Calculated properties

compound, system, functional, new Si-Ge bond length in the product [Å], new Si-H bond length in the product [Å]
hydrogen-terminated Si(001)-2×1 surface, "reaction GeH3SiH3(g) + H* → SiH3* + GeH4(g) (exchange with a surface group; the molecule's Si atom gives one of its own H atoms to the leaving group, and takes the surface's) at a surface Ge atom next to Si, 2.36 nm² cell", r²SCAN+rVV10, 2.37, 1.48